DFT results

a free-standing (101) film of 8 cation layers cut from polar orthorhombic (Pca21) HfO2, polar axis c, with 3 NH3 taken up on each face per 36 Å² cell by one-shot HSE06 on r2SCAN+rVV10 orbitals and geometries (remark: not checked against measurements) => energy of the crystal that it was cut from relative to the bulk monoclinic (P21/c) phase 71.9 meV per cation
free-standing (111) slab of polar orthorhombic (Pca21) ZrO2 with 2 cation layers, polarization along c, H2O adsorbed on both sides, 4 per side per 46 Å² surface cell by one-shot HSE06 on r2SCAN+rVV10 orbitals and geometries (remark: not checked against measurements) => energy of the crystal that it was cut from relative to the bulk monoclinic (P21/c) phase 62.4 meV per cation